Calculated properties

r2SCAN run on 6H-perovskite CaBa3Sb2O9, (010) surface, Ba2O2 (out of Ba2Sb2O2) termination above 2 O, 2 Sb (out of Ba2Sb2O2) and 4 O finished: Δz of surface O (positive away from the slab center) = 0.03 Å, Δz of surface Ba (positive away from the slab center) = -0.24 Å